Within MS2, monoclinic silica (C2/m) is found to have a calculated electronic band gap of 6.59 eV. As measured, SiO2 (phase not stated) has a band gap of 9.0 eV (indirect).
Within DFT-PBEsol, a (110) slab of tetragonal MoNb2Hf (P4/mmm) (6.8 Å slab) is found to have a calculated electronic band gap of 0.00 eV.
Within DFT-PBEsol, a (11-20) slab of rhombohedral VTa2C2 (R-3m) (6.1 Å slab) is found to have a calculated electronic band gap of 0.00 eV.
Within DFT-HSE06, a (100) slab of orthorhombic ordered Sb2Se0.5Te2.5 (Imm2) (8.7 Å slab) is found to have a calculated electronic band gap of 0.00 eV.